Sc<sub>7</sub>Si<sub>6</sub>S (Pmmn) was studied in r²SCAN, where its volume equals 18.0 Å³ per atom.
Within r²SCAN, the (10-1) surface of Ga<sub>2</sub>Ta<sub>6</sub>Ge<sub>9</sub>As (C2) is found to have a work function of 4.32 eV.
Within r2SCAN+U, AlCdO<sub>2</sub> (R-3m) is found to have a formation energy of -2.25 eV per atom.
AlGa<sub>2</sub>InO<sub>6</sub> (Pna2<sub>1</sub>) was studied in r2SCAN+rVV10, where its density-of-states mass of the electrons equals 0.28 mₑ, its density-of-states mass of the holes equals 23.47 mₑ, its electrons' least distance to the next band, among the states near their edge equals 2.34 eV, its electron mass in the lightest direction equals 0.28 mₑ, its electron mass in the heaviest direction equals 0.29 mₑ and its distance from the electrons' edge to the other spin's equals 0.00 eV.
Within r²SCAN, the (01-15) surface of Nb<sub>2</sub>TaC<sub>2</sub> (R-3m) (remark: on (01−15), with the saddle 0.50 eV below the gas) is found to have a barrier to splitting gaseous H2O in r2SCAN of 0.00 eV.
Within r2SCAN+rVV10, a neutral vacancy on the S sublattice in Ba<sub>8</sub>As<sub>2</sub>S<sub>5</sub> (I4/mmm) (S-rich) is found to have a formation energy of 4.07 eV.
Zr<sub>9</sub>SiTe<sub>15</sub> (P3m1) was studied in r²SCAN, where its bulk modulus equals 27 GPa.
Sn<sub>2</sub>In<sub>5</sub>Sc<sub>3</sub>Zn<sub>2</sub>O<sub>18</sub> (P-1) was studied in G0W0 with spin-orbit coupling, where its calculated band gap equals 3.80 eV.